Calculated properties

Q: What does MACE-MPA-0 (machine-learned potential) give for BaSrNb2O6 (P4/mmm)?
A: The C44 is 54.16 GPa, the Poisson's ratio (Hill) is 0.306, the polycrystalline P-wave velocity is 6.553 km s⁻¹, the polycrystalline transverse sound velocity is 3.465 km s⁻¹ and the elastic Debye temperature θ_D is 479.2 K.

Task: estimate the vdW-DF result for orthorhombic NiGe (Pnma) (+0.75% equibiaxial strain in (001)).
Answer: DOS within ~0.2 eV of E_F 0.320 states/eV per atom

Task: estimate the DFT (LDA) result for HfZrTiSe6 (R3).
Answer: atomic volume 22.4 Å³/atom

Q: What does DFT-PBE give for Cd₂SeSO₈ (Amm2) (+0.8% equibiaxial strain in (001))?
A: The a-axis lattice constant is 7.415 Å, the unit cell dimension b is 5.605 Å, the cell length c is 8.466 Å, the ρ is 4.379 g/cc, the mean distance to the closest neighbouring atom is 1.696 Å and the d_min(Se–first shell) is 1.659 Å.